DFT results

In experiments on ZnS (P63mc), a = 3.82, c = 18.71 Å (6H). When 6H-zinc sulfide is calculated with DFT (r2SCAN), the unit-cell edge length a is 3.805 Å and the c lattice constant is 18.69 Å.
We ran DFT (PBEsol) on Sn substituting for Al in NiAl2 (P-3m1) (1 in 18) and found that its unit-cell edge length a is 2.813 Å, its c lattice constant is 6.063 Å, its average of the 3 shortest interatomic distances from the doping site is 2.571 Å and its lattice volume change on a per-atom basis is 2.438 %.